Computed values

When Br₆Hg₃Te₂U (space group C2/m) is calculated with hybrid DFT (HSE06), the theoretical smallest valence-to-conduction band separation at the same k-point is 2.51 eV.
When TiWP2 (space group P-3m1) is calculated with DFT (r2SCAN), the absorption cross section per unit volume of a small sphere in water from 400 to 700 nm is 13 μm²/μm³ and the absorption cross section per unit volume of a small sphere in water from 700 to 1350 nm is 4.2 μm²/μm³.
We ran r²SCAN+U on CoFe(PO$_{4}$)$_{2}$ (space group P1) and found that its effective valence band density of states (300 K) is 2.6e+20 cm^-3, its ΔE to next VB (same spin) is 0.01 eV and its ΔE to VB top of opposite spin is 0.01 eV.
We ran r²SCAN+rVV10 on ZrTiTe$_{3}$ (space group P2$_{1}$/m) and found that its DOS at E$_{F}$ with SOC is 0.41 per eV per atom.